Simulation summary

According to PET-OMAD-S (machine-learned potential), Al<sub>2</sub>B<sub>2</sub>N<sub>3</sub>P in Amm2 has a wavenumber of the lowest-lying optical phonon at the Brillouin zone centre (negative if imaginary) of 55.91 cm-1.